Calculated properties

Compound & Symmetry & Method & Computed G0W0+SOC direct band gap [eV] & Computed direct QP gap minus fundamental QP gap (G_0W_0, SOC included) [eV] \\
\hline
3C-aluminum nitride & - & G0W0@r²SCAN & 6.33 & 0.98 \\
Ga2TeSe2 & I41md & G0W0@r²SCAN (with r²SCAN's spin-orbit coupling added) & 2.92 & 0.10 \\
K2Si2S5 & C2/c, No. 15 & G0W0@r²SCAN & 5.43 & 0.00 \\